Calculated properties

crystal, space group, system, theory, result
NbV5, "Cmmm, #65", -, PET-OMAD-S (machine-learned potential), V/N 13.7 Å³ per atom
sodium tin trichloride, "Cm, #8", -, GW (G0W0@r²SCAN), calculated minimum vertical band gap 5.256 eV
SiO2, P6322, -2% uniaxial strain along [1-100], non-SCC DFTB (tight binding), total energy per atom referenced to zero strain 1.367 meV atom⁻¹; stress along the uniaxial loading direction (positive for tension) -1.521 GPa
W3Te4, "P63/m, #176", -, DFT (LDA), V/N 22.8 Å³ per atom